V_O–Cl pair near the amorphous Al$_2$O$_3$/1L MoS$_2$ heterointerface, within non-crystalline Al$_2$O$_3$, 1.5 Å from interface no. 1 by r²SCAN+rVV10 (remark: one site in one model; not checked against measurements) -> detachment energy of chlorine as a free atom, with the charge state staying at +1 5.57 eV
a Se vacancy with added Cl near the interface of amorphous HfO2 on monolayer WSe2, 1.6 Å into the monolayer WSe2 from interface 1 by r²SCAN+rVV10 (remark: one site in one model; its depth differs with its charge; not checked against measurements) -> detachment energy of chlorine as a free atom, with the charge state staying at -1 3.82 eV, detachment energy of chlorine as a free atom, with the charge state staying at -2 4.22 eV, energy to remove the bound Cl as a free atom, with E$_F$ at the CBM of monolayer WSe$_2$ 4.17 eV
arsenic dangling bond (backed by two gallium atoms and one indium atom) with added chlorine near the interface of In$_{0.5}$Ga$_{0.5}$As(110) with Al$_2$O$_3$, distance into In$_{0.5}$Ga$_{0.5}$As from interface 1: 0.6 Å (upper (110) face of In$_{0.5}$Ga$_{0.5}$As, Al$_2$O$_3$ overlayer) by DFT-HSE06 (remark: one site in one model; the defect moves or rebonds away from this site; the site was built around H, so may be tight; a lower structure may be missing; the passivant doesn't stay bonded at the defect; its depth differs with its charge; not checked against measurements) -> detachment energy of chlorine as a free atom, with the charge state staying at -1 2.14 eV, energy released on binding a free Cl atom with the Fermi level at the bottom of the In$_{0.5}$Ga$_{0.5}$As conduction band 2.39 eV
a Si dangling bond (backed by one Ge, one O and one Si) with added Cl near the interface of HfO2/SiO2 on Si0.5Ge0.5(001) strained to Si, 0.4 Å into the Si0.5Ge0.5 from interface 4, the lower (001) face of Si0.5Ge0.5 against SiO2 by DFT-HSE06 (remark: one site in one model; the site was built around H, so may be tight; a lower structure may be missing; not checked against measurements) -> detachment energy of chlorine as a free atom, with the charge state staying at 0 4.36 eV, energy cost of removing the bound Cl as a free atom with the Fermi energy at the valence band edge E$_v$ of Si$_{0.5}$Ge$_{0.5}$ 4.36 eV, BE w.r.t. free Cl atom (positive = bound, midgap E$_F$ in Si$_{0.5}$Ge$_{0.5}$) 4.36 eV, energy released on binding a free Cl atom with the Fermi level at the bottom of the Si$_{0.5}$Ge$_{0.5}$ conduction band 4.13 eV